Crystal & Symmetry & Theory & Calculated electronic band gap [eV] \\
\hline
AlGeO$_6$SiTl & I4$_1$/a & HSE06 & 5.88 \\
Ni$_2$PdSn$_4$ & C2/m & r²SCAN & 0.00 \\
Zn2AuGaSe4 & I-42m & HSE06 & 1.33 \\
PoTe3O12 & R-3 & HSE06 & 2.09 \\